hexagonal TiGe2C3 (P63mc, No. 186) by DFT-PBEsol → computed minimum direct energy gap 1.670 eV
orthorhombic BaCa2O3 (barium calcium oxide) (Immm, No. 71) by mBJ → computed minimum direct energy gap 4.250 eV
tetragonal MgGeP2 (I-42d, No. 122) by DFT-HSE06 → computed minimum direct energy gap 2.124 eV [observed: MgGeP2 (sphalerite, F-43m): band gap = 2.0 eV]
Ga3Al2As3P2 (Cm), +0.75% shear strain between [001] and [010] by r2SCANh → computed minimum direct energy gap 2.285 eV
monoclinic ZnCd2C3N6 (C2/m, No. 12) by DD-RSH-CAM → computed minimum direct energy gap 4.687 eV
tetragonal RbMg4SbBi2 (P4/mmm, No. 123) by DFT (LDA) → computed minimum direct energy gap 0.641 eV
trigonal Ga3P2As (P3m1, No. 156) by DFT-HSE06 → computed minimum direct energy gap 2.200 eV
hexagonal RbYS2 (rubidium yttrium sulfide) (P63/mmc, No. 194), under biaxial strain of +2.25% in the (10-10) plane by DFT-PBEsol → computed minimum direct energy gap 2.802 eV
rhombohedral CaZrO3 (calcium zirconium oxide) (R-3c, No. 167) by DFT (LDA) → computed minimum direct energy gap 3.780 eV
tetragonal Na2TeBr4I2 (I4/m, No. 87) by DFT-r2SCAN → computed minimum direct energy gap 1.749 eV
CsRbLi2Hg2Se4 (Cmm2) by DFT-PBEsol → computed minimum direct energy gap 2.000 eV
AlB4P3As2 (R3m), at 6 GPa by HSE12 → computed minimum direct energy gap 2.607 eV
monoclinic Ga3As2Sb (Cm, No. 8) by MGGAC → computed minimum direct energy gap 0.920 eV
hexagonal ordered Ge0.5Si0.5C (P-6m2, No. 187), uniaxial [1-100] strain of +1% by revPBE0 → computed minimum direct energy gap 3.091 eV
rhombohedral ordered Zn0.5Hg0.5O (R-3m, No. 166) by DFT-PBEsol (remark: doubtful) → computed minimum direct energy gap 0.670 eV
cubic AlTaO4 (aluminum tantalum oxide) (F-43m, No. 216) by PBE0-1/3 → computed minimum direct energy gap 7.979 eV
GaAl4P5 (Imm2) by DFT-r2SCAN → computed minimum direct energy gap 1.945 eV
tetragonal CdHg4SSe4 (I-4m2, No. 119) by DFT-HSE06 → computed minimum direct energy gap 0.199 eV
rhombohedral Cs4BeAs2 (cesium beryllium arsenide) (R-3m, No. 166) by r2SCAN+D3(BJ) → computed minimum direct energy gap 1.505 eV
tetragonal In3Ga2AlAs6 (indium gallium aluminum arsenide) (P-4m2, No. 115) by DFT-PBEsol (remark: doubtful: the gap is so narrow that the bands may be crossed or inverted) → computed minimum direct energy gap 0.092 eV
trigonal ScCu3Ga2O6 (scandium copper gallium oxide) (P-3m1, No. 164) by rev-vdW-DF2 → computed minimum direct energy gap 1.616 eV
orthorhombic SiS2 (Ibam, No. 72), uniaxial [100] strain of +1.5% by HSE06+D3 → computed minimum direct energy gap 4.486 eV
tetragonal ordered BeSe0.4Te0.6 (I-4m2, No. 119) by PBEsol+D3(BJ) → computed minimum direct energy gap 1.700 eV
rhombohedral S, at a pressure of 1 GPa by HSE06+D3 → computed minimum direct energy gap 3.305 eV